First-principles data

Calculations on BaYBi [I4/mmm] with PET-MAD-S 1.6 (machine-learned potential) yield a lowest optical phonon at the zone centre (negative if imaginary) of 45.84 cm⁻¹.
Calculations on MgCdZn2Se2S2 [Cm] with PET-OMat-S+D3(BJ) (machine-learned potential) yield a lowest optical phonon at the zone centre (negative if imaginary) of 36.27 cm⁻¹.
With GGA-PBEsol, we obtain for CuFe2Si [Fm-3m] a lowest optical phonon at the zone centre (negative if imaginary) of 235.8 cm⁻¹.
With r²SCAN, we obtain for rhombohedral Hf₆NO [R-3, rhombohedral] a lowest optical phonon at the zone centre (negative if imaginary) of 92.49 cm⁻¹.
With HISS, we obtain for Ag2ZnSi2 [C2/m] a lowest optical phonon at the zone centre (negative if imaginary) of 48.29 cm⁻¹.
Calculations on monoclinic ordered SnCdSe₁.₅Te₀.₅ [C2/m, monoclinic] with GGA-PBEsol yield a lowest optical phonon at the zone centre (negative if imaginary) of 50.68 cm⁻¹.
Calculations on tetragonal Sr₂NbO₄ [I4/mmm, tetragonal] with MACE-MPA-0 (machine-learned potential) yield a lowest optical phonon at the zone centre (negative if imaginary) of 62.21 cm⁻¹.
With rVV10, we obtain for triclinic C₁₃H₁₆Ru [P-1, triclinic] (at p = 6 GPa) a lowest optical phonon at the zone centre (negative if imaginary) of 65.03 cm⁻¹.
With SevenNet-0 (machine-learned potential), we obtain for orthorhombic HfCuSn [Pnma, orthorhombic] a lowest optical phonon at the zone centre (negative if imaginary) of 37.15 cm⁻¹.
With r²SCAN, we obtain for InSnSb [I4mm] a lowest optical phonon at the zone centre (negative if imaginary) of 42.21 cm⁻¹.
With SevenNet-l3i5+D3(BJ) (machine-learned potential), we obtain for Zn3Bi2S2Cl8 [C2/m] a lowest optical phonon at the zone centre (negative if imaginary) of -50.46 cm⁻¹.
With MACE-MPA-0 (machine-learned potential), we obtain for a sheet of Sn2PtS6 a lowest optical phonon at the zone centre (negative if imaginary) of 47.80 cm⁻¹.